crystal; symmetry; functional; result
ordered SrIn0.5Al0.5; P4/mmm, tetragonal; r²SCAN; "unscreened plasma energy of free electrons 5.32 eV; least unscreened plasma energy over polarisations 5.07 eV; lowest plasmon 10.18 eV; plasmonic quality −ε1/ε2 at 633 nm 0.51; sunlight absorbed by an opaque piece 35 %; daylight through a 10 nm film 32 %"
La2Rh4AuAs3; P-4m2, tetragonal; r²SCAN; "unscreened plasma energy of free electrons 3.23 eV; least unscreened plasma energy over polarisations 2.69 eV; lowest plasmon 13.81 eV; sunlight absorbed by an opaque piece 47 %; daylight through a 10 nm film 27 %; width of hyperbolic range 0.00 eV"